The (1 0 0) facet of Sr3InP3 in Pnma (P termination above Sr, from the bulk band edges) was studied in HSE06 hybrid DFT, where its electron affinity equals 1.97 eV.